When Sn on Hf's site next to Sn on Hf's site in monoclinic HfO2 [P21/c] (charge -2, atom: Sn with 7 O at 2.16 to 2.63 Å, part of the defect) is calculated with HSE06 ΔSCF on r2SCAN geometries (remark: such values missed their lab check, which had only other elements), the core-level Sn 3d binding-energy shift (relative to Sn on Hf's site at charge 0) is -2.39 eV.